{"formula": "lead zirconate (PbZrO3)", "sg": "R-3", "xc": "r²SCAN+rVV10 shifted to the HSE06 gap", "RI at 589 nm (polarization ⊥ c)": 2.27, "index of refraction for c-polarized light (589 nm)": 2.18, "experiment": "PbZrO3 (Pbam): refractive index = 2.16 (at 589 nm, least principal value)"}